Computed values

Task: estimate the r2SCAN meta-GGA result for YCuPb (P6₃mc, no. 186).
Answer: shear modulus G 51 GPa and Young's modulus E 125 GPa

Task: estimate the r2SCAN meta-GGA result for BaAg₂O₂ (I4₁/amd, no. 141).
Answer: shear modulus G 21 GPa and Young's modulus E 57 GPa

Task: estimate the r2SCAN meta-GGA result for Ta₂CrB₂ (P4/mbm, no. 127).
Answer: shear modulus G 224 GPa and Young's modulus E 536 GPa

Task: estimate the r2SCAN meta-GGA result for tantalum diphosphide (C2/m, no. 12).
Answer: shear modulus G 122 GPa and Young's modulus E 297 GPa

Task: estimate the r2SCAN meta-GGA result for TiPdAu₂ (Pmmn, no. 59).
Answer: shear modulus G 59 GPa and Young's modulus E 160 GPa

Q: What does r2SCAN+rVV10 give for Sr₃In₄Pb (Cmcm, no. 63)?
A: The shear modulus G is 26 GPa and the Young's modulus E is 64 GPa.

Q: What does r2SCAN meta-GGA give for LaScTeO₆ (P3̄1c, no. 163)?
A: The shear modulus G is 56 GPa and the Young's modulus E is 147 GPa.

Q: What does DFT (PBEsol) give for PbZr₂O₂ (I4/mmm, no. 139)?
A: The shear modulus G is 44 GPa and the Young's modulus E is 119 GPa.